Within HSE06 on r2SCAN+rVV10 geometries, rock salt Al0.75Sc0.25N with Ga on 25% of the cation sites (stress-free, one quasi-random Al24Sc12Ga12N48 cell) (remark: the same calculation in r2SCAN+rVV10 missed its lab check) is found to have a ΔE relative to wurtzite of 301.9 meV per formula unit.

Within r2SCAN-D4//ωB97X-D3(BJ), the gas-phase dissociation Mo(PhEt)(CO) → Mo(PhEt) + CO (PhEt: ethylbenzene) (remark: not checked against measurements) is found to have a BDE(0 K) of 2.47 eV.

An O atom (neighbours In at 2.11 Å (which has 5 O), In at 2.12 Å (6 O), In at 2.21 Å (5 O), In at 2.32 Å (6 O)) in amorphous In-Ga-Zn oxide (In:Ga:Zn = 2:1:1) (defect-free, quenched sample 4) was studied in HSE06 ΔSCF on r2SCAN geometries (remark: not checked against measurements; a learned potential made the glass), where its ΔEB(O 1s) with respect to the pristine-film O average equals 0.14 eV.

Within r2SCAN+rVV10, monoclinic HfO2 of space group P21/c doped with Y (12.5% of cation sites) and Ti (6.25% of cation sites), compensated by vacancies on 3.12% of O sites (fully relaxed Hf26Y4Ti2O62 supercell, one special quasi-random structure) is found to have a unit-cell angle β of 99.3 ° and a unit-cell volume per cation site of 34.67 Å3.

An oxygen divacancy (Vac_O–Vac_O) in monoclinic ZrO2 (charge +1, spin 1/2, on the O site with 4 Zr at a mean 2.21 Å and the O site with 3 Zr at a mean 2.09 Å, about C1 symmetry, nucleus: O with 4 Zr at 2.14 to 2.30 Å, 6.09 Å from the atom with the most spin) was studied in r2SCAN on HSE06 geometries, where its ¹⁷O quadrupole coupling constant equals -0.99 MHz and its Voronoi spin population of the atom equals 0.011 electrons.

Within r2SCAN meta-GGA, O_i in low-density a-InGaZnO4 (ρ = 4.75 g/cm³) (site where it relaxes to a peroxide ion in the 0 charge state, with one O coordinated to In at 2.17 and 2.25 Å and the other to Zn at 2.09 Å and In at 2.16 Å) (remark: a learned potential made the glass; not checked against measurements, and a related check on crystals missed; a single hole may be bound too weakly; one site in one model; includes a lasting rearrangement of the glass) is found to have a correlation energy U of -0.35 eV.

Within LAK on r2SCAN geometries, an O atom (bonded to 3 In; 3.08 Å from the defect) at an O vacancy (charge +2; the missing O was bonded to 1 In and 2 Ga; nearest metals Ga at 2.0 Å, Ga at 2.1 Å, In at 2.2 Å, Ga at 3.2 Å and In at 3.2 Å) in a-InGaO (In:Ga = 3:1) (remark: such values missed their lab check; a learned potential made the glass) is found to have a ¹⁷O quadrupole coupling constant (C_Q) of 3.56 MHz.

Within r2SCAN meta-GGA, the fcc Rh(111) / Al-terminated θ-CuAl2(110) junction (listed from the bottom up, matched at 3:1 surface cells, strained by up to 2.6%, close-packed rows parallel) (remark: this method missed its lab check; an idealized interface; it has moments that may be an artifact) is found to have a Rh/CuAl2 work of adhesion, Rh lower and CuAl2 upper of 3.80 J m-2.

thermal ALD of Ir on Ir(111) using Ir(EtCp)(CHD) and NH3 (doses: 10 Pa for 2 s then 100 Pa for 10 s, with 5 s purges, chd: 1,3-cyclohexadiene) was studied in a mean-field microkinetic model on r2SCAN+rVV10//rev-vdW-DF2 (worse than guessing on published processes) (remark: this model missed its lab check; the model has no sink for the precursor's carbon, so any that stays limits growth; self-limited growth), where its net growth per cycle of iridium at a deposition temperature of 400 °C equals 1.6 atoms/nm².

Mo(CO)6 adsorbed on a full inhibitor layer of ethanethiol (bound by EtSH → C2H5S* + ½ H2; 6.1 per nm²) on clean (110) facet of W (slab cell with a surface area of 1.48 nm²) was studied in optB88-vdW//r2SCAN+rVV10 (remark: not checked against measurements), where its adsorption energy for molecular (undissociated) adsorption, negative if favorable equals -0.44 eV.

The reaction O-H* + SiH(NMe2)3 → O-SiH(NMe2)2* + HNMe2 (SiH(NMe2)3 = tris(dimethylamino)silane) on amorphous SiO2 with 4.1 OH per nm² (1.45 nm² cell, gas at 10 Pa) was studied in transition-state theory on rev-vdW-DF2//r2SCAN+rVV10 (remark: this method missed its lab check on sticking probabilities; one patch of a glass that a learned potential made; the slab has a lower form), where its base-10 logarithm of the per-site net rate in s⁻¹ at 150 °C, assuming no competing reactions equals 1.4, its base-10 logarithm of the per-site net rate in s⁻¹ at 250 °C, assuming no competing reactions equals 0.5, its base-10 logarithm of the per-site net rate in s⁻¹ at 350 °C, assuming no competing reactions equals -0.1 and its base-10 logarithm of the per-site net rate in s⁻¹ at 450 °C, assuming no competing reactions equals -0.6.

Within CCSD(T)//ωB97X-D3(BJ), the gas-phase dissociative ionization e⁻ + TiF2(NMe2) → TiF2 + NMe2⁺ + 2 e⁻ (remark: not checked against measurements; a ground state's spin is unsure; the ion is taken intact, though it has a lower isomer) is found to have a 0 K thermochemical threshold energy of 12.86 eV.

oxygen vacancy (V_O) in amorphous indium zinc oxide with In:Zn = 5:1 (independent structural model 2 with 174 atoms) was studied in DD-PBE0 + transition-state theory with r2SCAN prefactors (remark: a learned potential made the glass; not checked against measurements), where its log10 D (cm²/s) at 100 °C, EF at the CBM, with trapping in charge state 0 equals -15.3, its log10 D (cm²/s) at 200 °C, EF at the CBM, with trapping in charge state 0 equals -12.7, its log10 D (cm²/s) at 300 °C, EF at the CBM, with trapping in charge state 0 equals -11.0 and its log10 D (cm²/s) at 400 °C, EF at the CBM, with trapping in charge state 0 equals -9.8.

Al(C2H5)2Cp adsorbed on Al/Sc-terminated Al3Sc(111) was studied in detailed balance with unit sticking on rev-vdW-DF2 (remark: this method missed its lab check on binding energies), where its common logarithm of the desorption rate coefficient k_des in s⁻¹ at 200 °C equals 2.7, its common logarithm of the desorption rate coefficient k_des in s⁻¹ at 300 °C equals 5.7 and its common logarithm of the desorption rate coefficient k_des in s⁻¹ at 400 °C equals 7.7.

Within optB88-vdW//PBE0-D3(BJ), the gas-phase reaction CH3N(CH3)CH2CH2NCH2 → CH3N(CH3)CH2CH2 + CH2N (remark: not checked against measurements) is found to have a 298 K enthalpy of reaction of 292.5 kJ mol⁻¹.

Within HSE06 + a hydrogenic model with r2SCAN's band mass, hydrogen incorporated on the oxygen sublattice (H_O) in bixbyite In2O3 (Ia-3) (remark: the host's gap may be too narrow; this method missed its lab check) is found to have an ε(+1/0) − Ev of 2.58 eV and an Ec − ε(+1/0) of 0.03 eV.

an O vacancy near the interface of amorphous SiO2 on single-layer MoS2 (2.5 Å into the amorphous SiO2 from interface 1, total charge 0, reaction: Si-Si + H2O → Si-OH + H-Si) was studied in HISS (remark: one path at one site in one model; the reactants have a lower arrangement; not checked against measurements), where its EIS relative to neutral site + H2O(g) equals -0.28 eV.

Within r2SCAN ΔSCF on r2SCAN+rVV10 geometries, a surface Mo atom (bonded to 2 O and 10 Mo, and to N of the adsorbate; 1.0 Å below the adsorbate-free surface's top heavy atom) beside reacted ZrCp(NMe2)3 (split into C9H17N2Zr (on Mo and O) and C2H6N (on Mo)) on p(2×1)-O/Mo(110) (0.5 ML, threefold hollow) (adsorption density 0.89 nm⁻²) (remark: its lab check passed, but had no case like this; other products may be lower) is found to have a binding energy of the Mo 3d5/2 photoemission line (zero at the Fermi level, calibrated using one measured line) of 228.39 eV, a Mo 3d5/2 core-level shift with respect to the substrate line of 0.50 eV, a Mo 3d5/2 BE shift from the substrate line (initial-state part only) of 0.56 eV and a final-state component of the Mo 3d5/2 CLS (referenced to the substrate line) of -0.06 eV.

Within r2SCAN meta-GGA, Cl substituting for Al at the Σ7 (321)[-111] symmetric tilt grain boundary in CsCl-type RuAl (substituting on the most compressed Al site, one solute atom per 1.00 nm²) (remark: not checked against measurements) is found to have an E_seg relative to a substitutional site in bulk RuAl (negative if bound) of -0.99 eV.

Within r2SCAN ΔSCF, C on B's site in h-BN (P63/mmc) (at the measured lattice, charge +1, atom: N with 1 C at 1.37 Å and 2 B at 1.49 Å, 1.4 Å from the defect) (remark: such values missed their lab check) is found to have an EB(N 1s) − EB(N 1s, perfect crystal) of 2.63 eV, a N 1s BE shift due to initial-state effects, relative to the perfect lattice of 2.78 eV and a final-state term of the N 1s CLS (referenced to the defect-free bulk) of -0.15 eV.

Be on C's site in 4H-SiC (P63mc) (in its lowest form at each charge) was studied in DD-r2SCAN (remark: the same atoms are lower as another defect; not checked against measurements), where its ε(−1/−2) − Ev equals 2.49 eV, its pressure coefficient of ε(-1/-2) − EV equals 7 meV/GPa and its pressure derivative of the (-1/-2) level depth below the conduction-band minimum equals -4 meV/GPa. Experiment gives SiC (6H, P63mc) a defect level above the valence band of 0.6 eV (for Be, acceptor, second level, thermal ionisation).

oxygen-deficient ferroelectric o-phase HfO2 (Pca2_1), uncompensated, O-site vacancy fraction 3.12% ((001) film at 0% biaxial strain, Hf32O62 cell, uniform polarization reversal through the tetragonal structure) was studied in DFT (PBEsol) (remark: not checked against measurements), where its switching barrier Eb equals 78.8 meV per formula unit, its energy of the switched state referenced to the as-built state, dopants staying on the same sites equals 0.0 meV per formula unit and its half of the polarisation reversal 2P_s along the c-axis equals 55.8 μC/cm2.

gaseous TiMeF (name: fluoro(methyl)titanium) was studied in B2GP-PLYP-D3(BJ)//ωB97X-D3(BJ) (remark: the singlet is spin-contaminated, so the true gap is probably about twice this), where its ΔE_elec(singlet − triplet) equals 0.42 eV.

polar orthorhombic (Pca21) HfO2 with Y on 6.25% of the cation sites and compensating vacancies on 1.56% of the O sites ((111)-oriented film, ε = -2% (biaxial), one Hf30Y2O63 special quasirandom structure, monodomain, x1 along the long cell axis, x3 along P referenced to fluorite) was studied in r2SCAN meta-GGA (remark: not checked against measurements), where its out-of-plane d33,f of a substrate-clamped film equals -3.09 pm/V.